[PBEsol] Ta6Zn7 (R-3m), Al-for-Zn substitution (6-fold site), dopant: Al, 14.3%: DOS near E_F (about ±0.4 eV) = 0.475 states/eV per atom
[vdW-DF-cx] ordered CdSe0.875Te0.125 (Pm): calculated largest energy gap near the Fermi level = 0.596 eV, calculated E_LUMO − E_HOMO = 0.596 eV
[BEEF-vdW] Heusler Co2GeMn, Ru-for-Ge substitution, 1/8 substitution: DOS near E_F (about ±0.4 eV) = 0.475 states/eV per atom, spin polarization near E_F = 34.14 %, net spin magnetic moment per cell = 43.83 μ_B, maximum site-projected spin moment = 3.084 μ_B
[optPBE-vdW] CuRh9Ti2 (P4/mmm): DOS near E_F (about ±0.4 eV) = 0.944 states/eV per atom
[r2SCAN+D3(BJ)] AlO3V (P21/m), (1 0 0) facet, 19.6 Å thick (remark: not the ground state): maximum site-projected spin moment = 1.689 μ_B
[r2SCAN] I2Pb3S2 (C2/m), (0 0 1) facet, 16.2 Å thick: surface formation energy = 0.06 J/m²
[BEEF-vdW] CGe4 (C2/m), (1 1 0) facet, 10.8 Å thick (remark: doubtful): work function φ = 4.49 eV
[r2SCAN] InRh2Sn (I4/mmm), (1 0 0) facet, 6.5 Å thick: ⟨d_NN⟩ = 2.736 angstrom, geometric slab thickness excluding atomic radii = 4.816 angstrom, shortest interatomic distance d_min = 2.663 angstrom
[optB88-vdW] gamma2-Al8Mn5, Ir-for-Al substitution (next to 9 Al and 3 Mn), 1/16 substitution (remark: doubtful): DOS near E_F (about ±0.4 eV) = 0.628 states/eV per atom, spin polarization near E_F = -15.43 %, net spin magnetic moment per cell = 12.9 μ_B, maximum site-projected spin moment = 2.809 μ_B
[HSE06] ordered Ba0.5Sr0.5Te (R-3m), (11-20) facet, 9.6 Å thick: calculated band gap = 2.37 eV
[r2SCAN+SOC] AgScSn (P63mc), Cd-for-Sn substitution, 1/12 substitution: DOS near E_F (about ±0.4 eV) = 0.306 states/eV per atom
[PET-MAD-S 1.6 (machine-learned potential)] Hf3Mg3Zr (P63/m) (remark: without LO-TO splitting): highest-frequency Γ mode without LO–TO splitting = 264 1/cm
[MACE-MPA-0 (machine-learned potential)] CoNi3Zr4 (Pmm2), Y-for-Zr substitution (next to 4 Co and 3 Ni), 1/16 substitution: substitution energy E_sub = 0.49 eV
[r2SCAN] ordered Zr0.5Ti0.5N (I41/amd), neutral antisite Ti on the Zr sublattice, periodic cell with 32 atoms: average nearest-neighbor outward relaxation at the defect site = -0.051 angstrom, maximum host-atom displacement = 0.060 angstrom
[r2SCAN] ordered Ga0.5Al0.5P0.75Sb0.25 (P3m1), Ge-for-Al substitution (next to 3 P and 1 Sb), dopant: Ge, 12.5%: a-axis lattice constant = 3.985 angstrom, cell parameter along the c axis = 13.08 angstrom, doped-site bond distance d_avg, averaged over the 4 nearest neighbours = 2.523 angstrom, relative change in volume per atom = 0.440 %
[r2SCAN] Ag5In2Sn2 (P-1), (010) surface, 10.1 Å film (remark: doubtful): DOS near E_F (about ±0.2 eV) = 0.257 states/eV per atom